Computed values

Compound & Case & Method & Remark & Total net spin on aluminum atoms [electrons] & Total net spin on hydrogen atoms [electrons] & Total net spin on oxygen atoms [electrons] \\
\hline
α-Al$_{2}$O$_{3}$ & (O$_{i}$–H$_{i}$) defect complex, charge 0, spin 1/2, about C1 symmetry & r2SCAN on HSE06 geometries & this charge is never the stable one & -0.02 & 0.01 & 1.01 \\